Simulation summary

* bare amorphous HfO2, reaction Ru(dmbd)(CO)3 → Ru(dmbd)(CO)2* + CO (Ru(dmbd)(CO)3 = tricarbonyl(2,3-dimethylbutadiene)ruthenium), 1.19 nm² cell: optB88-vdW//r²SCAN+rVV10 (remark: r2SCAN+rVV10 missed its lab check on barriers; a lower path may exist; one patch of a glass that a learned potential made) activation barrier (from the adsorbed state) 1.25 eV, transition-state energy (relative to the separated reactants) -0.05 eV
* O-terminated TiN(111) with 1 ML O on the sites of the next N layer and H on 1/3 of the O atoms, reaction Ru(C6H6)(chd) → Ru(C6H6)* + chd (Ru(C6H6)(chd) = (benzene)(1,3-cyclohexadiene)ruthenium), supercell area of 0.93 nm²: RPBE//r²SCAN+rVV10 (remark: not checked against measurements; a structure isn't fully relaxed) reaction energy (from the separated reactants to the adsorbed products) 2.25 eV, desorption energy of the gaseous product -0.26 eV